Q: What does BEEF-vdW give for Y6Mg23 (Fm-3m)?
A: The density is 2.50 g/cm³, the energy above competing phases is 17 meV/atom and the states at Fermi level is 0.70 per eV per atom.

Task: estimate the HSE06 result for the rubidium vanadium oxide RbV₃O₈ (P2₁/m).
Answer: theoretical band gap 3.5 eV

Task: estimate the r2SCAN result for the zirconium aluminum carbide Zr₅Al₃C (P6₃/mcm).
Answer: volume 19 Å³/atom

Q: What does r2SCAN+rVV10 give for the thallium zirconium telluride Tl₄ZrTe₄ (R-3)?
A: The volume is 33 Å³/atom.

Task: estimate the r2SCAN result for the beryllium aluminum nitride Be₃AlN₃ (R-3).
Answer: density 3.13 g/cm³ and cohesive energy 5.39 eV/atom

Task: estimate the r2SCAN result for Ti₃₃GeSi₁₄ (F222).
Answer: largest atomic moment 0.29 μB, magnetisation 0.00 T and size of the spin polarisation at Fermi level 0.00 %

Q: What does r2SCAN give for Ti13O15 (Pm-3n)?
A: The density is 5.06 g/cm³, the energy above competing phases is 88 meV/atom, the cohesive energy is 6.54 eV/atom and the states at Fermi level is 0.44 per eV per atom.

Q: What does r2SCAN give for the (312) surface of Ni-Pd compound NiPd₄ (I4/m)?
A: The work function is 4.6 eV.

Q: What does G0W0 from r2SCAN, with the vacuum from r2SCAN give for the (1015) Na₂Th₈(CN₂)₅N₈ surface (I4/mmm) (remark: the crystal distorts in a learned potential)?
A: The electron affinity by G0W0 is 2.19 eV and the ionisation energy by G0W0 at the most stable face is 4.49 eV.

Q: What does r2SCAN give for the Co-Be compound CoBe₁₂ (I4/mmm)?
A: The bulk modulus is 132 GPa.

Q: What does r2SCAN give for Hf₆C₅H (C2/m)?
A: The net magnetic moment is 0.0 μB/atom.

Q: What does r2SCAN give for lithium yttrium iodide (C2)?
A: The shear modulus is 8 GPa and the Young's modulus is 20 GPa.

Q: What does r2SCAN give for the hafnium zirconium thallium boride HfZrTlB₂ (P-3m1)?
A: The density is 10.68 g/cm³, the energy above competing phases is 111 meV/atom, the cohesive energy is 5.92 eV/atom and the states at Fermi level is 0.38 per eV per atom.

Task: estimate the r2SCAN+rVV10 result for TiO₂(HF)·H₂O (P-1).
Answer: formation energy -2.1 eV/atom

Q: What does r2SCAN, for its lowest face give for CsY₁₄Ge₁₂Te₂ (Immm)?
A: The surface energy is 0.15 J/m² and the work function is 2.10 eV.

Q: What does r2SCAN give for RuOF₂ (Cmmm)?
A: The mean surface energy of the equilibrium shape is 0.66 J/m², the share of the equilibrium shape on its main form of face is 38 % and the flatness of the equilibrium shape is 1.19.